{"formula": "CoNi₁₄Ru", "sg": "Amm2, no. 38", "xc": "DFT (r2SCAN)", "DOS at the Fermi level [per eV per atom]": 1.06}
{"formula": "TlNpVO6", "sg": "C2", "xc": "DFT (r2SCAN)", "separation of the two highest valence bands in the VBM spin channel [eV]": 0.72, "separation of the valence-band edges of the two spin channels [eV]": 0.60}
{"formula": "AgAuSn₂", "sg": "R3m, no. 160", "xc": "DFT (r2SCAN)", "abs. cross section per particle volume (small sphere in water, 400–700 nm) [μm²/μm³]": 13, "abs. cross section per particle volume (small sphere in water, 700–1350 nm) [μm²/μm³]": 2.3}
{"formula": "Np₂ClF₅", "sg": "Immm, no. 71", "xc": "DFT (r2SCAN)", "volume [Å3/atom]": 16.8}
{"formula": "Ba₂Pt₇Al₁₂", "sg": "P6̄, no. 174", "xc": "DFT (r2SCAN)", "formation energy [eV per atom]": -0.95}
{"formula": "CoRhSe₄", "sg": "P2/m, no. 10", "xc": "r2SCAN+rVV10", "number of 3d electrons per cobalt atom in filled states": 7.7, "mean energy of the filled cobalt 3d states measured from the Fermi level [eV]": -1.65, "number of 4d electrons per rhodium atom in filled states": 7.9, "mean energy of the filled rhodium 4d states measured from the Fermi level [eV]": -2.62, "number of 4p electrons per selenium atom in filled states": 4.2, "mean energy of the filled selenium 4p states measured from the Fermi level [eV]": -3.39}
{"formula": "RhSeF", "sg": "C2/m, no. 12", "xc": "r2SCAN+rVV10 shifted to the HSE06 gap", "calculated E_onset − E_g [eV]": 0.10, "photon energy hν at the 10 per micron onset of direct absorption [eV]": 2.59, "direct-transition absorption coefficient α(589 nm) [per μm]": 1.6, "photovoltaic efficiency limit of a 0.5 μm film from direct optical transitions [%]": 19.4}
{"formula": "Sr2Ag4Zn3", "sg": "Fmmm", "xc": "DFT (r2SCAN)", "unscreened free-carrier plasma energy ħω_p [eV]": 4.82, "minimum unscreened plasma energy over polarizations [eV]": 4.59, "lowest plasmon excitation energy [eV]": 9.04, "−ε_1/ε_2 at 633 nm": 1.6, "solar absorptance of an opaque sample [%]": 24, "visible light transmittance of a 10 nm film [%]": 38}